DFT results

Crystal	Space group	Functional	Mean Cr–neighbor distance (12 nearest neighbors) [angstrom]	Mean Fe–neighbor distance (12 nearest neighbors) [angstrom]
monoclinic Co<sub>8</sub>Cr<sub>3</sub>Fe	Cm, No. 8	DFT (PBEsol)	2.429	2.422